| formula | space group | case | functional | remark | result |
|---|---|---|---|---|---|
| Ta-N bond breaking at the oxidized surface of tantalum nitride (modeled by the cluster TaO(OH)2-NHTaO(OH)2) by an aqueous F⁻ etchant | - | 3 further explicit waters, etchant at 1 mol/L, a path on which the metal first binds the new group | ωB97M-V/SMD//B3LYP-D4 | this method missed its lab check; the metal has fewer neighbors than in many solids, so may react far more easily than its film; the metal may hold too few waters; ωB97M-V's barriers on metals are below measured ones; forms with a further bridge, which can be much lower, were left out | ΔG‡(25 °C, largest rise from reactants or any earlier minimum) 40.8 kJ/mol; log10(k_Eyring/s⁻¹) per bond at 25 °C with 1 mol/L etchant 5.6 |
| reaction Mo(N(CH3)2)4* → Mo(CH3NCH2)(N(CH3)2)3* + H* on Si-terminated tetragonal MoSi2(112) precovered with 4.8 H per nm² | - | 1.65 nm² cell | r2SCAN+rVV10//rev-vdW-DF2 | the same calculation in rev-vdW-DF2 missed its lab check on clean surfaces' barriers; the surface itself rearranges | transition-state energy relative to the adsorbed reactant 0.93 eV |
| bare GaAs(111)A(2×2) slab | - | reaction AsH3(g) → AsH2* + H* (dissociative adsorption; AsH2 goes to the Ga atom and H to the As atom) at two bonded surface atoms (bare Ga and bare As), 1.66 nm² cell | transition-state theory on rev-vdW-DF2//r2SCAN+rVV10 | r2SCAN+rVV10 missed its lab check on barriers | log10 of the rate in s⁻¹ per unoccupied site for gas-phase reactant at 1 Torr crossing the barrier at 400 °C -3.1; log10 of the rate in s⁻¹ per unoccupied site for gas-phase reactant at 1 Torr crossing the barrier at 550 °C -2.0; log10 of the rate in s⁻¹ per unoccupied site for gas-phase reactant at 1 Torr crossing the barrier at 700 °C -1.3; log10 of the rate coefficient in s⁻¹ for crossing the barrier out of the adsorbed state at 400 °C 4.8; log10 of the rate coefficient in s⁻¹ for crossing the barrier out of the adsorbed state at 550 °C 6.1; log10 of the rate coefficient in s⁻¹ for crossing the barrier out of the adsorbed state at 700 °C 7.1 |
| transition state for F diffusion into Rh(100) | - | the most weakly bound atom of an adsorbed layer of 10.4 F atoms/nm² (6 per cell), with the others left on the surface, between its most stable site on the surface and that up to 2.15 Å deep | rev-vdW-DF2 | rough, as the saddle is mainly a motion of other atoms; the saddle leads to a state with another adatom moved | F local-mode frequency, lower of two normal to the migration path, host frozen 354 cm-1; larger of the two fluorine normal-mode frequencies transverse to the reaction path with the host immobilized 389 cm-1 |
| adsorbed Pt monomer at a type-B step (triangular microfacet) on Pd(111) | - | - | transition-state theory on PBEsol | the same calculation in r2SCAN+rVV10 missed its lab check on barriers; the adatom is metastable, as it's lower once it enters or rearranges the surface; the program warned about an electronic state | per-path rate constant for interlayer hopping down the step at 25 °C 0.0098 s⁻¹; per-path rate constant for interlayer hopping down the step at 100 °C 7.2 s⁻¹; per-path rate constant for interlayer hopping down the step at 250 °C 13000 s⁻¹; per-path rate constant for interlayer hopping down the step at 400 °C 870000 s⁻¹ |
| amorphous In-Ga-Zn oxide (In:Ga:Zn = 3:1:1) | - | O atom (bonded to 2 In and 1 Ga; 1.89 Å from the defect) at interstitial H (charge -1; as a hydroxyl; nearest metals Zn at 2.4 Å, In at 2.6 Å, Ga at 2.6 Å, In at 2.7 Å and In at 2.9 Å) | r2SCAN meta-GGA | such values missed their lab check; a learned potential made the glass; metals trap two of the electrons, and in HSE06 such forms are almost never as stable as charge +1; includes a lasting rearrangement of the glass | ¹⁷O quadrupole coupling C_Q (eQV_zz/h) 5.60 MHz; electric field gradient asymmetry parameter 0.43 |
| a-In-Ga-O (cation ratio In:Ga = 1:5) | - | O atom (bonded to 3 Ga at 1.86 to 1.91 Å), defect-free, quenched sample 5 | HSE06 on r2SCAN geometries | such values missed their lab check; a learned potential made the glass | ¹⁷O quadrupole coupling C_Q (eQV_zz/h) 5.70 MHz |
| Si3H8* + I* → SiH3SiH2SiH2* + HI* on NbSi2(10-12) (Si termination, precovered with 5.2 I per nm²) | - | 1.53 nm² cell | rev-vdW-DF2 | this method missed its lab check on clean surfaces' barriers; the layer rearranges into a higher form than its reference, and a lower one may exist; the barrier may be too high, as the path starts above the reactants' lowest state; the surface itself rearranges | E_a,rev (from separately adsorbed products) 1.40 eV |
| HI adsorbed on Ir(111) precovered with 1.9 hfac per nm² | - | 1.61 nm² cell, hfac: hexafluoroacetylacetonate | rev-vdW-DF2 | this method missed its lab check on clean surfaces | adsorption energy E_ads (negative = bound) -0.78 eV |
| (-111)-oriented monoclinic ZrO2 after surface hydroxylation (4.5 × 10¹⁴ OH/cm² in bridging sites) | - | S atom (in OS; bonded to O, and to 2 O of the surface) of reacted SOCl2 (split into OS (on O and Zr), HCl (with H from the slab, on Zr) and Cl (on Zr)), coverage 0.75 per nm² | r2SCAN ΔSCF on r2SCAN+rVV10 geometries | its lab check passed, but had no case like this; other products may be lower | S 2p3/2 binding energy (referenced to the vacuum level of the adsorbate-free surface, calibrated to one measured line) 172.19 eV |
| amorphous Ga-Zn oxide (Ga:Zn = 1:2) | - | Zn atom (bonded to 4 O; 3.56 Å from the defect) at an O vacancy holding two H (charge +2; as one H on metal and a hydroxyl; the missing O was bonded to 1 Ga and 3 Zn; nearest metals Zn at 1.7 Å, Zn at 2.0 Å, Zn at 2.9 Å, Ga at 3.0 Å and Zn at 3.1 Å) | LAK on r2SCAN geometries | such values missed their lab check; a learned potential made the glass; includes a lasting rearrangement of the glass; the sign means little, as η is near 1 | nuclear quadrupole coupling constant C_Q of ⁶⁷Zn 18.4 MHz |
| corundum (Al2O3) | - | P_{i} defect, charge -1, no free-carrier scattering, averaged over directions | HSE06 (partly with r2SCAN force constants) + T-matrix and Boltzmann transport | the same calculation in r2SCAN missed its lab check on dopants that give free carriers; the defect's scattering is probably a little low | lattice thermal conductivity at 300 K for a defect concentration of 1 × 10¹⁷ cm⁻³ 37.3 W/m-K; κ_L at 300 K with 1 × 10¹⁸ defects/cm³ 37.0 W/m-K; κ_ph (T = 300 K, n_def = 1 × 10¹⁹ cm⁻³) 34.4 W/m-K; lattice contribution to the thermal conductivity at 300 K with 1 × 10²⁰ defects per cm³ 23.3 W/m-K; 300 K lattice thermal conductivity at a defect density of 1E21 cm-3 10.1 W/m-K |
| ZrSiO4 | I41/amd | Al on Si's site, net spin 2 μB at charge +1 and 1 μB at charge 0 | HSE06 hybrid DFT | the same atoms are lower as another defect; such values missed their lab check | effective phonon energy at charge +1, +1/0 configuration coordinate 34 meV; energy released on relaxing charge state 0 from the equilibrium geometry of charge state +1 to its own 1.01 eV; mean number of phonons emitted (Huang–Rhys factor) on relaxing in charge state 0 from the charge +1 geometry 21; effective phonon energy at charge 0, +1/0 configuration coordinate 40 meV; emission FWHM at 0 K for electron capture in charge state +1 0.47 eV |
| Si–O bond cleavage in SiF3-OSi(OH)3 (a cluster model of SiO2) by F⁻ in aqueous solution | - | 1 further explicit water, etchant at 1 mol/L, associative path | ωB97M-V/SMD//B3LYP-D4 | this method missed its lab check; with so few waters the separated reactants lie too high, so the etchant seems too reactive | G(product complex) − G(separated reactants) at 25 °C -69.3 kJ/mol |
| bare, unpassivated (100) TiN | - | surface Ti atom (bonded to 5 N, and to F of the adsorbate; 0.1 Å above the adsorbate-free surface's top heavy atom) beside reacted CF (split into C (on N and Ti) and F (on Ti)), coverage 0.86 per nm² | r2SCAN ΔSCF on r2SCAN+rVV10 geometries | its lab check passed, but had no case like this; other products may be lower | ΔBE(Ti 2p3/2) vs. the substrate peak 0.88 eV; initial-state part of BE(Ti 2p3/2) − BE(substrate Ti 2p3/2) 0.83 eV; ΔBE_final(Ti 2p3/2) vs. substrate peak 0.05 eV |
| bare MgO(100) | - | band of the C-H stretch of CH3 bonded to N (the 2nd highest in wavenumber of 3 such; 2 modes per cell) at the reacting site after the step SiMe3(NMe2) → SiMe3* + NMe2*, 1.4 nm² cell | r2SCAN+rVV10 | such values missed their lab check in r2SCAN+rVV10; the product may have lower forms | intensity-weighted average harmonic wavenumber 2861 cm-1; anharmonic wavenumber estimated from a Morse potential 2729 cm-1; harmonic frequency of the deuterated isotopologue (D replacing H) 2087 cm-1 |
| CoSi2 | Fm-3m | H trapped at a vacancy of Si, H next to 1 Si and 2 Co, including the vacancy's formation, H taken from H2 gas, removed Si referred to the pure element | RPBE on rescaled r2SCAN geometries | not checked against measurements | energy of solution ΔE_sol (ZPE not included) 2.20 eV; ΔE_sol (with r2SCAN ZPE correction) 2.23 eV |
| a-In-Zn-O (cation ratio In:Zn = 2:1) | - | In atom (bonded to 6 O at 2.08 to 2.43 Å), defect-free, quenched sample 4 | r2SCAN meta-GGA | such values missed their lab check, which had only other elements; a learned potential made the glass | ¹¹⁵In quadrupole coupling C_Q (eQV_zz/h) -273 MHz; electric field gradient asymmetry parameter 0.83 |
| Ga on W's site in amorphous W64B20N16 | - | mean over sites | RPBE on r2SCAN geometries | not checked against measurements; a learned potential made the glass | substitution energy with bulk Ga and bulk W as reference states 0.93 eV |
| V2AlC | P63/mmc | interstitial Mo | PBEsol on r2SCAN geometries | not checked against measurements; it pushes an atom of Al off its site | E_sol(Mo) vs. bulk Mo 4.53 eV |
| orthorhombic MoN | Pnma | vacancy-assisted Hf migration, on Mo's site, paired with a vacancy of Mo, axes b < c < a | PBEsol on r2SCAN geometries | not checked against measurements; the perfect host can distort, which makes this less sure; a structure wasn't relaxed in its final electronic state; activation energies built on it missed their lab check | energy barrier for migration parallel to [010] 3.26 eV; in-plane (100) migration barrier, upper bound 3.51 eV; upper-bound activation energy for migration in three dimensions 3.51 eV; E_saddle,max (solute hops) − E_min (solute–vacancy pair) 2.91 eV |
| HfO2 on In-terminated InAs(001) | - | As atom (bonded to 1 Si at 2.42 Å and 3 In at 2.67 to 2.74 Å; bonded to the added Si; 1.9 Å into the InAs from the interface) at an In dangling bond (backed by two As and one O) with Si in place of the In (charge +1; spin moment 1 μB; 0.1 Å into the InAs from the interface) in a stack | PBEsol ΔSCF on HSE06 geometries | atoms' shifts narrowly missed their lab check; one small model of the interface; the mean of any spin-split line | As 3d core-level shift (CLS) from the mean binding energy inside the InAs in the absence of the defect 0.29 eV |
| cubic Cu | Fm-3m | A step (close-packed, with a square microfacet) on the (111) surface, unreconstructed, one layer high | RPBE on rescaled PBEsol geometries | not checked against measurements; not resolved from the numerical error | step-step repulsion strength A (energy per length A/w² at step spacing w) -1 meV Å |
| gas-phase proton-transfer reaction WCl2I3 + HI → WClI4 + HCl | - | - | ωB97X-D3(BJ) | - | length of the reacting W–Cl bond in the first reactant 2.30 Å; first-reactant Mayer bond order for the W–Cl bond that undergoes reaction 1.11; W partial charge in the first reactant (Hirshfeld scheme) 0.34 e; length of the reacting H–I bond in the second reactant 1.61 Å; H–I Mayer bond order in the second reactant (reacting bond) 0.99 |